Relaxed structures from a DFT study of the etch step *Al + *NH + HF(g) + NH3(g) → *Al-F + *NH-H + NH3(g) (HF splitting its H-F bond over Al and NH, with NH3 as the proton's relay) on AlN(10-10), with one F on each top Al and one H on each top N

They can include metastable forms, forms that only their symmetry keeps from distorting, and reference structures, such as a clean host or a free molecule. Many lattices were held, and may come from another functional. Learned potentials proposed many of the starting structures, and made any amorphous part.

A slab (48 Al, 13 F, 16 H and 49 N atoms), relaxed in r2SCAN+rVV10 with the first 60 atoms held:
126
Lattice="10.556 0 0 -4.6852 8.7729 0 0 0 27.5" pbc="T T F"
F 1.662 0.183 6
F 4.399 1.645 6
F 7.137 3.107 6
F -0.681 4.57 6
F 2.057 6.031 6
F 4.794 7.494 6
H 8.136 1.237 6.637
H 0.318 2.699 6.636
H 3.056 4.161 6.636
H 5.794 5.623 6.637
H -2.025 7.085 6.637
H 0.713 8.548 6.637
Al 1.38 0.71 7.552
N 8.307 0.917 7.597
Al 4.118 2.172 7.552
N 0.489 2.379 7.597
Al 6.856 3.635 7.552
N 3.227 3.841 7.597
Al -0.963 5.097 7.552
N 5.964 5.304 7.597
Al 1.775 6.559 7.552
N -1.854 6.766 7.597
Al 4.513 8.021 7.552
N 0.884 8.228 7.597
Al 6.636 0.751 8.45
N 3.015 0.944 8.467
Al -1.182 2.213 8.45
N 5.753 2.406 8.467
Al 1.556 3.675 8.45
N -2.065 3.868 8.467
Al 4.294 5.137 8.45
N 0.672 5.33 8.467
Al -3.524 6.599 8.45
N 3.41 6.792 8.467
Al -0.787 8.061 8.45
N -4.408 8.254 8.467
N 6.924 0.213 10.236
N -0.894 1.675 10.236
N 1.843 3.137 10.236
N 4.581 4.599 10.236
N -3.237 6.062 10.236
N -0.499 7.524 10.236
Al 0 0 10.25
Al 2.738 1.462 10.25
Al 5.476 2.924 10.25
Al -2.342 4.386 10.25
Al 0.395 5.848 10.25
Al 3.133 7.311 10.25
Al 5.278 0.001 11.14
Al 8.015 1.463 11.14
Al 0.197 2.925 11.14
Al 2.935 4.387 11.14
Al 5.673 5.849 11.14
Al -2.145 7.311 11.14
N 1.646 0.213 11.15
N 4.383 1.675 11.15
N 7.121 3.137 11.151
N -0.697 4.6 11.15
N 2.041 6.062 11.15
N 4.779 7.524 11.15
Al 1.368 0.732 12.937
N 8.293 0.944 12.932
Al 4.107 2.196 12.935
N 0.474 2.406 12.93
Al 6.846 3.656 12.938
N 3.213 3.87 12.928
Al -0.974 5.119 12.938
N 5.951 5.33 12.931
Al 1.764 6.582 12.939
N -1.869 6.792 12.93
Al 4.5 8.041 12.939
N 0.871 8.255 12.928
Al 6.647 0.731 13.829
N 3.017 0.946 13.832
Al -1.169 2.191 13.833
N 5.754 2.406 13.835
Al 1.567 3.658 13.822
N -2.063 3.867 13.84
Al 4.303 5.122 13.828
N 0.672 5.331 13.84
Al -3.515 6.581 13.831
N 3.406 6.794 13.844
Al -0.776 8.044 13.823
N 6.146 8.254 13.833
Al 10.544 0.008 15.62
N 6.921 0.21 15.616
Al 2.727 1.49 15.611
N -0.891 1.671 15.622
Al 5.467 2.953 15.613
N 1.842 3.143 15.605
Al -2.354 4.407 15.621
N 4.578 4.603 15.611
Al 0.384 5.869 15.622
N -3.234 6.061 15.619
Al 3.124 7.329 15.633
N -0.496 7.525 15.605
N 1.67 0.193 16.436
Al 8.023 1.443 16.527
N 4.397 1.658 16.461
Al 0.212 2.907 16.521
N 7.135 3.11 16.46
Al 2.946 4.365 16.521
N -0.684 4.573 16.474
Al 5.684 5.834 16.536
N 2.05 6.033 16.487
Al -2.135 7.3 16.518
N 4.787 7.491 16.467
Al 0.597 8.76 16.516
H 1.417 0.427 17.404
H 4.235 1.99 17.419
H 6.956 3.436 17.418
H -0.855 4.895 17.434
H 1.882 6.352 17.448
H 4.718 7.817 17.443
F 8.248 0.984 18.108
F 0.531 2.465 18.101
F 3.197 3.811 18.08
F 5.955 5.208 18.058
F -1.787 6.82 18.081
F 0.81 8.285 18.103
F 6.152 8.183 18.775
H -3.671 8.665 19.332
H 2.073 1.577 19.618
H 2.984 0.189 19.706
N 2.09 0.612 19.941
H 2.012 0.622 20.952

A slab (48 Al, 13 F, 16 H and 49 N atoms), relaxed in r2SCAN+rVV10 with the first 60 atoms held:
126
Lattice="10.556 0 0 -4.6852 8.7729 0 0 0 27.5" pbc="T T F"
F 1.662 0.183 6
F 4.399 1.645 6
F 7.137 3.107 6
F -0.681 4.57 6
F 2.057 6.031 6
F 4.794 7.494 6
H 8.136 1.237 6.637
H 0.318 2.699 6.636
H 3.056 4.161 6.636
H 5.794 5.623 6.637
H -2.025 7.085 6.637
H 0.713 8.548 6.637
Al 1.38 0.71 7.552
N 8.307 0.917 7.597
Al 4.118 2.172 7.552
N 0.489 2.379 7.597
Al 6.856 3.635 7.552
N 3.227 3.841 7.597
Al -0.963 5.097 7.552
N 5.964 5.304 7.597
Al 1.775 6.559 7.552
N -1.854 6.766 7.597
Al 4.513 8.021 7.552
N 0.884 8.228 7.597
Al 6.636 0.751 8.45
N 3.015 0.944 8.467
Al -1.182 2.213 8.45
N 5.753 2.406 8.467
Al 1.556 3.675 8.45
N -2.065 3.868 8.467
Al 4.294 5.137 8.45
N 0.672 5.33 8.467
Al -3.524 6.599 8.45
N 3.41 6.792 8.467
Al -0.787 8.061 8.45
N -4.408 8.254 8.467
N 6.924 0.213 10.236
N -0.894 1.675 10.236
N 1.843 3.137 10.236
N 4.581 4.599 10.236
N -3.237 6.062 10.236
N -0.499 7.524 10.236
Al 0 0 10.25
Al 2.738 1.462 10.25
Al 5.476 2.924 10.25
Al -2.342 4.386 10.25
Al 0.395 5.848 10.25
Al 3.133 7.311 10.25
Al 5.278 0.001 11.14
Al 8.015 1.463 11.14
Al 0.197 2.925 11.14
Al 2.935 4.387 11.14
Al 5.673 5.849 11.14
Al -2.145 7.311 11.14
N 1.646 0.213 11.15
N 4.383 1.675 11.15
N 7.121 3.137 11.151
N -0.697 4.6 11.15
N 2.041 6.062 11.15
N 4.779 7.524 11.15
Al 1.373 0.73 12.934
N 8.293 0.942 12.93
Al 4.11 2.203 12.933
N 0.477 2.405 12.93
Al 6.843 3.661 12.938
N 3.216 3.876 12.931
Al -0.976 5.122 12.937
N 5.955 5.334 12.933
Al 1.755 6.583 12.933
N -1.873 6.791 12.933
Al 4.502 8.038 12.934
N 0.862 8.257 12.931
Al 6.638 0.738 13.821
N 3.021 0.95 13.82
Al -1.169 2.19 13.82
N 5.752 2.416 13.843
Al 1.568 3.666 13.821
N -2.061 3.861 13.836
Al 4.313 5.127 13.844
N 0.665 5.337 13.844
N 3.402 6.792 13.82
Al -0.787 8.039 13.844
N -4.402 8.246 13.833
Al -3.506 6.565 13.86
Al -0.001 0.003 15.599
N 6.919 0.208 15.602
Al 2.753 1.493 15.587
N -0.886 1.662 15.615
Al 5.465 2.989 15.625
N 1.85 3.139 15.602
Al -2.349 4.398 15.615
N 4.588 4.641 15.63
Al 0.35 5.894 15.626
N -3.224 6.038 15.646
Al 3.1 7.317 15.587
N -0.536 7.541 15.63
N 1.679 0.228 16.442
N 4.748 7.507 16.441
Al 8.019 1.431 16.491
N 4.404 1.674 16.466
Al 0.221 2.906 16.487
N 7.152 3.09 16.467
Al 2.951 4.385 16.513
N -0.674 4.549 16.468
N 2.032 6.044 16.468
Al 0.588 8.76 16.513
Al 5.745 5.882 16.701
Al -2.209 7.269 16.697
H 1.504 0.598 17.377
H 4.23 1.996 17.425
H 6.94 3.42 17.416
H -0.831 4.908 17.417
H 1.864 6.368 17.427
H 4.538 7.871 17.371
F 6.792 7.04 17.957
F 8.343 0.958 18.098
F 0.435 2.378 18.103
F 3.025 3.833 18.096
F 5.66 4.864 18.064
F -1.325 6.776 18.068
F 1.001 8.389 18.096
H 6.214 8.125 18.983
H 0.268 1.063 19.142
H 9.467 0.2 19.375
N -0.073 0.159 19.529
H 0.151 0.068 20.514

A slab (48 Al, 13 F, 16 H and 49 N atoms), relaxed in r2SCAN+rVV10 with the first 60 atoms held:
126
Lattice="10.556 0 0 -4.6852 8.7729 0 0 0 27.5" pbc="T T F"
F 1.662 0.183 6
F 4.399 1.645 6
F 7.137 3.107 6
F -0.681 4.57 6
F 2.057 6.031 6
F 4.794 7.494 6
H 8.136 1.237 6.637
H 0.318 2.699 6.636
H 3.056 4.161 6.636
H 5.794 5.623 6.637
H -2.025 7.085 6.637
H 0.713 8.548 6.637
Al 1.38 0.71 7.552
N 8.307 0.917 7.597
Al 4.118 2.172 7.552
N 0.489 2.379 7.597
Al 6.856 3.635 7.552
N 3.227 3.841 7.597
Al -0.963 5.097 7.552
N 5.964 5.304 7.597
Al 1.775 6.559 7.552
N -1.854 6.766 7.597
Al 4.513 8.021 7.552
N 0.884 8.228 7.597
Al 6.636 0.751 8.45
N 3.015 0.944 8.467
Al -1.182 2.213 8.45
N 5.753 2.406 8.467
Al 1.556 3.675 8.45
N -2.065 3.868 8.467
Al 4.294 5.137 8.45
N 0.672 5.33 8.467
Al -3.524 6.599 8.45
N 3.41 6.792 8.467
Al -0.787 8.061 8.45
N -4.408 8.254 8.467
N 6.924 0.213 10.236
N -0.894 1.675 10.236
N 1.843 3.137 10.236
N 4.581 4.599 10.236
N -3.237 6.062 10.236
N -0.499 7.524 10.236
Al 0 0 10.25
Al 2.738 1.462 10.25
Al 5.476 2.924 10.25
Al -2.342 4.386 10.25
Al 0.395 5.848 10.25
Al 3.133 7.311 10.25
Al 5.278 0.001 11.14
Al 8.015 1.463 11.14
Al 0.197 2.925 11.14
Al 2.935 4.387 11.14
Al 5.673 5.849 11.14
Al -2.145 7.311 11.14
N 1.646 0.213 11.15
N 4.383 1.675 11.15
N 7.121 3.137 11.151
N -0.697 4.6 11.15
N 2.041 6.062 11.15
N 4.779 7.524 11.15
Al 1.369 0.728 12.933
N 8.293 0.939 12.928
Al 4.108 2.2 12.932
N 0.479 2.407 12.928
Al 6.847 3.662 12.932
N 3.215 3.876 12.931
Al -0.976 5.125 12.938
N 5.953 5.332 12.93
Al 1.756 6.586 12.939
N -1.87 6.792 12.932
Al 4.499 8.036 12.936
N 0.859 8.255 12.936
Al 6.643 0.732 13.823
N 3.017 0.944 13.823
Al -1.168 2.19 13.817
N 5.758 2.412 13.827
Al 1.565 3.67 13.819
N -2.056 3.86 13.83
Al 4.312 5.131 13.845
N 3.399 6.795 13.836
N 6.148 8.245 13.829
N 0.663 5.342 13.857
Al -3.507 6.567 13.852
Al -0.788 8.032 13.855
Al 10.535 0.006 15.596
N 6.918 0.198 15.61
Al 2.721 1.502 15.578
N -0.893 1.671 15.605
Al 5.473 3.004 15.59
N 1.841 3.154 15.597
Al -2.347 4.397 15.605
N 4.587 4.646 15.626
Al 0.359 5.888 15.642
N -3.209 6.032 15.617
Al 3.12 7.312 15.62
N -0.536 7.534 15.66
N 1.646 0.248 16.443
N 4.393 1.692 16.419
N 7.147 3.092 16.449
Al 5.27 0.016 16.492
Al 8.025 1.432 16.506
Al 0.219 2.892 16.504
Al 2.965 4.364 16.518
N -0.682 4.559 16.498
N 2.041 6.031 16.511
N 4.763 7.51 16.473
Al 5.773 5.89 16.729
Al -2.259 7.299 16.705
H 4.254 2.099 17.345
H 1.365 0.589 17.368
H 6.933 3.416 17.4
H 4.616 7.9 17.411
H -0.837 4.838 17.471
H 1.895 6.347 17.475
F -3.675 6.895 17.887
F 8.333 0.98 18.092
F 0.52 2.383 18.086
F 3.069 3.683 18.077
F 5.597 4.814 18.052
F -1.335 7.309 18.19
F 0.946 8.647 18.153
H -1.547 8.707 19.029
H 3.005 1.669 19.054
H 4.476 0.824 19.212
N 3.469 0.841 19.451
H 3.337 0.833 20.459

A slab (48 Al, 13 F, 16 H and 49 N atoms), relaxed in r2SCAN+rVV10 with the first 60 atoms held:
126
Lattice="10.556 0 0 -4.6852 8.7729 0 0 0 27.5" pbc="T T F"
F 1.662 0.183 6
F 4.399 1.645 6
F 7.137 3.107 6
F -0.681 4.57 6
F 2.057 6.031 6
F 4.794 7.494 6
H 8.136 1.237 6.637
H 0.318 2.699 6.636
H 3.056 4.161 6.636
H 5.794 5.623 6.637
H -2.025 7.085 6.637
H 0.713 8.548 6.637
Al 1.38 0.71 7.552
N 8.307 0.917 7.597
Al 4.118 2.172 7.552
N 0.489 2.379 7.597
Al 6.856 3.635 7.552
N 3.227 3.841 7.597
Al -0.963 5.097 7.552
N 5.964 5.304 7.597
Al 1.775 6.559 7.552
N -1.854 6.766 7.597
Al 4.513 8.021 7.552
N 0.884 8.228 7.597
Al 6.636 0.751 8.45
N 3.015 0.944 8.467
Al -1.182 2.213 8.45
N 5.753 2.406 8.467
Al 1.556 3.675 8.45
N -2.065 3.868 8.467
Al 4.294 5.137 8.45
N 0.672 5.33 8.467
Al -3.524 6.599 8.45
N 3.41 6.792 8.467
Al -0.787 8.061 8.45
N -4.408 8.254 8.467
N 6.924 0.213 10.236
N -0.894 1.675 10.236
N 1.843 3.137 10.236
N 4.581 4.599 10.236
N -3.237 6.062 10.236
N -0.499 7.524 10.236
Al 0 0 10.25
Al 2.738 1.462 10.25
Al 5.476 2.924 10.25
Al -2.342 4.386 10.25
Al 0.395 5.848 10.25
Al 3.133 7.311 10.25
Al 5.278 0.001 11.14
Al 8.015 1.463 11.14
Al 0.197 2.925 11.14
Al 2.935 4.387 11.14
Al 5.673 5.849 11.14
Al -2.145 7.311 11.14
N 1.646 0.213 11.15
N 4.383 1.675 11.15
N 7.121 3.137 11.151
N -0.697 4.6 11.15
N 2.041 6.062 11.15
N 4.779 7.524 11.15
Al 1.372 0.726 12.943
N 8.288 0.927 12.916
Al 4.109 2.191 12.939
N 0.48 2.405 12.923
Al 6.829 3.663 12.925
N 3.223 3.871 12.922
Al -0.977 5.129 12.929
N 5.958 5.346 12.94
Al 1.764 6.597 12.934
N -1.87 6.798 12.94
Al 4.507 8.032 12.942
N 0.85 8.258 12.944
Al 6.642 0.731 13.829
N 3.011 0.943 13.85
Al 9.372 2.189 13.784
N 5.753 2.412 13.84
Al 1.572 3.674 13.801
N 8.486 3.855 13.787
Al 4.31 5.125 13.835
N 0.673 5.346 13.82
N 3.408 6.794 13.844
Al -3.489 6.574 13.881
Al -0.796 8.033 13.879
N -4.399 8.249 13.863
Al 10.493 0.05 15.613
N 6.918 0.2 15.603
Al 2.752 1.532 15.609
N 9.616 1.695 15.563
Al 5.46 2.963 15.626
N 1.853 3.177 15.574
Al 8.183 4.329 15.557
N 4.594 4.625 15.617
Al 0.416 5.874 15.603
Al 3.129 7.327 15.634
N -3.181 6.005 15.656
N -0.537 7.512 15.688
N 4.407 1.661 16.449
Al 0.189 2.932 16.412
N -0.705 4.566 16.361
Al 8.011 1.429 16.518
N 7.131 3.083 16.471
Al 2.959 4.38 16.524
N 2.058 6.039 16.488
N 4.807 7.497 16.485
Al 0.597 8.763 16.547
N 1.474 0.564 16.579
Al 5.73 5.842 16.582
Al -1.883 6.78 16.864
H -2.964 8.581 17.229
H 1.206 1.21 17.346
H 4.181 1.904 17.423
H 6.95 3.442 17.417
H -0.738 4.755 17.374
H 1.858 6.359 17.444
H 4.649 7.841 17.441
F 0.387 2.604 18.046
F -3.129 7.219 17.981
F 8.409 0.92 18.054
F 3.17 3.804 18.074
F 5.856 5.093 18.072
F -0.828 6.366 18.141
F 1.081 8.384 18.099
N 3.203 0.652 19.139
H 4.106 0.301 19.448
H 2.51 0.038 19.556
H 3.07 1.57 19.556

A slab (48 Al, 13 F, 16 H and 49 N atoms), relaxed in r2SCAN+rVV10 with the first 60 atoms held:
126
Lattice="10.556 0 0 -4.6852 8.7729 0 0 0 27.5" pbc="T T F"
F 1.662 0.183 6
F 4.399 1.645 6
F 7.137 3.107 6
F -0.681 4.57 6
F 2.057 6.031 6
F 4.794 7.494 6
H 8.136 1.237 6.637
H 0.318 2.699 6.636
H 3.056 4.161 6.636
H 5.794 5.623 6.637
H -2.025 7.085 6.637
H 0.713 8.548 6.637
Al 1.38 0.71 7.552
N 8.307 0.917 7.597
Al 4.118 2.172 7.552
N 0.489 2.379 7.597
Al 6.856 3.635 7.552
N 3.227 3.841 7.597
Al -0.963 5.097 7.552
N 5.964 5.304 7.597
Al 1.775 6.559 7.552
N -1.854 6.766 7.597
Al 4.513 8.021 7.552
N 0.884 8.228 7.597
Al 6.636 0.751 8.45
N 3.015 0.944 8.467
Al -1.182 2.213 8.45
N 5.753 2.406 8.467
Al 1.556 3.675 8.45
N -2.065 3.868 8.467
Al 4.294 5.137 8.45
N 0.672 5.33 8.467
Al -3.524 6.599 8.45
N 3.41 6.792 8.467
Al -0.787 8.061 8.45
N -4.408 8.254 8.467
N 6.924 0.213 10.236
N -0.894 1.675 10.236
N 1.843 3.137 10.236
N 4.581 4.599 10.236
N -3.237 6.062 10.236
N -0.499 7.524 10.236
Al 0 0 10.25
Al 2.738 1.462 10.25
Al 5.476 2.924 10.25
Al -2.342 4.386 10.25
Al 0.395 5.848 10.25
Al 3.133 7.311 10.25
Al 5.278 0.001 11.14
Al 8.015 1.463 11.14
Al 0.197 2.925 11.14
Al 2.935 4.387 11.14
Al 5.673 5.849 11.14
Al -2.145 7.311 11.14
N 1.646 0.213 11.15
N 4.383 1.675 11.15
N 7.121 3.137 11.151
N -0.697 4.6 11.15
N 2.041 6.062 11.15
N 4.779 7.524 11.15
Al 1.373 0.726 12.946
N 8.288 0.926 12.918
Al 4.106 2.188 12.942
N 0.479 2.403 12.924
Al 6.826 3.662 12.921
N 3.225 3.87 12.921
Al -0.977 5.129 12.927
N 5.957 5.347 12.939
Al 1.767 6.599 12.932
N -1.87 6.798 12.939
Al 4.509 8.032 12.945
N 0.85 8.259 12.942
Al 6.643 0.728 13.828
Al 9.372 2.185 13.788
N 5.751 2.408 13.837
Al 1.574 3.672 13.797
N 8.485 3.849 13.776
Al 4.309 5.126 13.834
N 0.679 5.344 13.81
N 3.007 0.944 13.865
Al -3.49 6.577 13.88
N 3.409 6.796 13.85
Al -0.796 8.035 13.877
N -4.399 8.254 13.87
Al 8.168 4.326 15.537
Al 10.501 0.053 15.628
N 6.919 0.199 15.604
Al 2.731 1.533 15.631
N 9.611 1.694 15.577
Al 5.448 2.96 15.617
N 1.849 3.184 15.573
N 4.591 4.625 15.614
Al 0.435 5.873 15.589
N -3.18 6.003 15.646
Al 3.138 7.329 15.646
N -0.518 7.509 15.671
N -0.722 4.581 16.326
Al 0.186 2.943 16.406
Al 7.996 1.439 16.516
N 4.393 1.66 16.465
N 7.116 3.09 16.457
Al 2.958 4.38 16.528
N 2.063 6.04 16.496
N 4.816 7.5 16.495
Al 0.6 8.764 16.54
N 1.469 0.566 16.622
Al 5.736 5.84 16.571
Al -1.812 6.706 16.844
H -3.004 8.512 17.208
H -0.722 4.728 17.347
H 1.118 1.108 17.439
H 4.238 1.978 17.43
H 6.945 3.442 17.408
H 1.84 6.349 17.451
H 4.704 7.839 17.461
F -2.991 7.196 17.979
F 8.281 0.971 18.087
F 0.357 2.759 18.055
F 3.2 3.779 18.062
F 5.865 5.125 18.076
F -0.713 6.326 18.105
F 0.98 8.432 18.121
N 0.226 0.354 19.415
H 9.843 0.72 19.534
H 0.843 0.998 19.899
H -4.4 8.241 19.905

A slab (48 Al, 13 F, 16 H and 49 N atoms), relaxed in r2SCAN+rVV10 with the first 60 atoms held:
126
Lattice="10.556 0 0 -4.6852 8.7729 0 0 0 27.5" pbc="T T F"
F 1.662 0.183 6
F 4.399 1.645 6
F 7.137 3.107 6
F -0.681 4.57 6
F 2.057 6.031 6
F 4.794 7.494 6
H 8.136 1.237 6.637
H 0.318 2.699 6.636
H 3.056 4.161 6.636
H 5.794 5.623 6.637
H -2.025 7.085 6.637
H 0.713 8.548 6.637
Al 1.38 0.71 7.552
N 8.307 0.917 7.597
Al 4.118 2.172 7.552
N 0.489 2.379 7.597
Al 6.856 3.635 7.552
N 3.227 3.841 7.597
Al -0.963 5.097 7.552
N 5.964 5.304 7.597
Al 1.775 6.559 7.552
N -1.854 6.766 7.597
Al 4.513 8.021 7.552
N 0.884 8.228 7.597
Al 6.636 0.751 8.45
N 3.015 0.944 8.467
Al -1.182 2.213 8.45
N 5.753 2.406 8.467
Al 1.556 3.675 8.45
N -2.065 3.868 8.467
Al 4.294 5.137 8.45
N 0.672 5.33 8.467
Al -3.524 6.599 8.45
N 3.41 6.792 8.467
Al -0.787 8.061 8.45
N -4.408 8.254 8.467
N 6.924 0.213 10.236
N -0.894 1.675 10.236
N 1.843 3.137 10.236
N 4.581 4.599 10.236
N -3.237 6.062 10.236
N -0.499 7.524 10.236
Al 0 0 10.25
Al 2.738 1.462 10.25
Al 5.476 2.924 10.25
Al -2.342 4.386 10.25
Al 0.395 5.848 10.25
Al 3.133 7.311 10.25
Al 5.278 0.001 11.14
Al 8.015 1.463 11.14
Al 0.197 2.925 11.14
Al 2.935 4.387 11.14
Al 5.673 5.849 11.14
Al -2.145 7.311 11.14
N 1.646 0.213 11.15
N 4.383 1.675 11.15
N 7.121 3.137 11.151
N -0.697 4.6 11.15
N 2.041 6.062 11.15
N 4.779 7.524 11.15
Al 1.369 0.732 12.937
N 8.293 0.944 12.929
Al 4.107 2.196 12.938
N 0.475 2.406 12.929
Al 6.844 3.656 12.94
N 3.212 3.869 12.928
Al -0.973 5.12 12.94
N 5.95 5.331 12.93
Al 1.763 6.581 12.938
N -1.867 6.793 12.93
Al 4.502 8.042 12.937
N 0.871 8.256 12.928
Al 6.645 0.735 13.826
N 3.016 0.944 13.836
Al -1.173 2.197 13.826
N 5.75 2.408 13.842
Al 1.566 3.659 13.825
N -2.066 3.87 13.836
Al 4.304 5.118 13.827
N 0.673 5.333 13.842
Al -3.511 6.576 13.832
N 3.409 6.792 13.837
Al -0.774 8.042 13.827
N -4.406 8.252 13.835
Al -0.011 0.022 15.611
N 6.924 0.214 15.609
Al 2.727 1.485 15.616
N -0.894 1.675 15.611
Al 5.465 2.947 15.63
N 1.844 3.139 15.607
Al -2.348 4.397 15.629
N 4.578 4.599 15.61
Al 0.384 5.87 15.63
N -3.233 6.056 15.621
Al 3.121 7.333 15.617
N -0.495 7.527 15.611
N 1.657 0.189 16.454
Al 8.023 1.45 16.515
N 4.392 1.65 16.476
Al 0.205 2.912 16.514
N 7.128 3.105 16.464
Al 2.944 4.37 16.52
N -0.673 4.576 16.463
Al 5.68 5.83 16.523
N 2.059 6.04 16.476
Al -2.132 7.295 16.522
N 4.793 7.501 16.456
Al 0.603 8.757 16.521
H 1.497 0.499 17.419
H 4.222 1.972 17.436
H 7.082 3.429 17.445
H -0.916 4.793 17.445
H 1.886 6.36 17.437
H 4.625 7.806 17.421
F 8.316 0.882 18.07
F 0.518 2.353 18.069
F 3.18 3.841 18.085
F 5.863 5.374 18.108
F -1.857 6.895 18.11
F 0.913 8.268 18.086
F -2.08 3.909 18.753
H -1.716 3.233 19.507
H 8.891 1.422 20.06
H -0.228 2.207 20.085
N -1.209 2.287 20.333
H 9.251 2.431 21.331

A slab (48 Al, 13 F, 16 H and 49 N atoms), relaxed in r2SCAN+rVV10 with the first 60 atoms held:
126
Lattice="10.556 0 0 -4.6852 8.7729 0 0 0 27.5" pbc="T T F"
F 1.662 0.183 6
F 4.399 1.645 6
F 7.137 3.107 6
F -0.681 4.57 6
F 2.057 6.031 6
F 4.794 7.494 6
H 8.136 1.237 6.637
H 0.318 2.699 6.636
H 3.056 4.161 6.636
H 5.794 5.623 6.637
H -2.025 7.085 6.637
H 0.713 8.548 6.637
Al 1.38 0.71 7.552
N 8.307 0.917 7.597
Al 4.118 2.172 7.552
N 0.489 2.379 7.597
Al 6.856 3.635 7.552
N 3.227 3.841 7.597
Al -0.963 5.097 7.552
N 5.964 5.304 7.597
Al 1.775 6.559 7.552
N -1.854 6.766 7.597
Al 4.513 8.021 7.552
N 0.884 8.228 7.597
Al 6.636 0.751 8.45
N 3.015 0.944 8.467
Al -1.182 2.213 8.45
N 5.753 2.406 8.467
Al 1.556 3.675 8.45
N -2.065 3.868 8.467
Al 4.294 5.137 8.45
N 0.672 5.33 8.467
Al -3.524 6.599 8.45
N 3.41 6.792 8.467
Al -0.787 8.061 8.45
N -4.408 8.254 8.467
N 6.924 0.213 10.236
N -0.894 1.675 10.236
N 1.843 3.137 10.236
N 4.581 4.599 10.236
N -3.237 6.062 10.236
N -0.499 7.524 10.236
Al 0 0 10.25
Al 2.738 1.462 10.25
Al 5.476 2.924 10.25
Al -2.342 4.386 10.25
Al 0.395 5.848 10.25
Al 3.133 7.311 10.25
Al 5.278 0.001 11.14
Al 8.015 1.463 11.14
Al 0.197 2.925 11.14
Al 2.935 4.387 11.14
Al 5.673 5.849 11.14
Al -2.145 7.311 11.14
N 1.646 0.213 11.15
N 4.383 1.675 11.15
N 7.121 3.137 11.151
N -0.697 4.6 11.15
N 2.041 6.062 11.15
N 4.779 7.524 11.15
Al 1.369 0.733 12.937
N 8.293 0.944 12.929
Al 4.107 2.196 12.938
N 0.474 2.406 12.929
Al 6.844 3.656 12.94
N 3.212 3.869 12.928
Al -0.974 5.119 12.94
N 5.95 5.33 12.93
Al 1.762 6.581 12.938
N -1.868 6.793 12.93
Al 4.501 8.042 12.937
N 0.87 8.256 12.928
Al 6.645 0.735 13.826
N 3.016 0.944 13.836
Al -1.173 2.197 13.826
N 5.751 2.408 13.843
Al 1.565 3.659 13.825
N -2.066 3.869 13.837
Al 4.303 5.118 13.827
N 0.673 5.333 13.842
Al -3.511 6.576 13.831
N 3.409 6.792 13.837
Al -0.775 8.042 13.826
N -4.407 8.252 13.834
Al -0.011 0.022 15.611
N 6.923 0.215 15.609
Al 2.726 1.484 15.616
N -0.894 1.675 15.613
Al 5.465 2.946 15.631
N 1.843 3.139 15.608
Al -2.349 4.397 15.629
N 4.577 4.599 15.611
Al 0.384 5.87 15.63
N -3.234 6.055 15.619
Al 3.12 7.334 15.616
N -0.496 7.526 15.61
N 1.658 0.187 16.455
Al 8.024 1.449 16.518
N 4.391 1.649 16.475
Al 0.205 2.911 16.516
N 7.128 3.105 16.467
Al 2.944 4.37 16.52
N -0.674 4.576 16.465
Al 5.68 5.831 16.52
N 2.058 6.04 16.476
Al -2.132 7.293 16.522
N 4.792 7.502 16.453
Al 0.602 8.757 16.519
H 1.495 0.5 17.419
H 4.222 1.971 17.436
H 7.082 3.423 17.449
H -0.913 4.797 17.446
H 1.886 6.36 17.437
H 4.624 7.806 17.418
F 8.317 0.87 18.07
F 0.527 2.348 18.066
F 3.181 3.843 18.086
F 5.863 5.387 18.109
F -1.855 6.879 18.106
F 0.905 8.263 18.084
F 8.497 3.847 18.768
H -1.673 3.185 19.519
H 9.026 1.37 20.04
H -0.141 2.231 20.151
N -1.135 2.252 20.353
H 9.273 2.361 21.349
